Simulation summary

When GaNbO4 in C2/m (+3% biaxial strain in the (001) plane) is calculated with GGA-PBEsol, the calculated smallest direct gap is 3.652 eV.
When ZrO2 (zirconium oxide) in Pca21 is calculated with r²SCAN, the hole mass (harmonic mean over directions) is 1.930 m_e.